Computed values

Crystal & Space group & System & Theory & net spin moment [μ_B/atom] \\
\hline
FeAgSi2 & Pmn2_1 & at 6 GPa & PBE & 0.2 \\
TiCrB3 & Cmcm & - & WC & 0.2 \\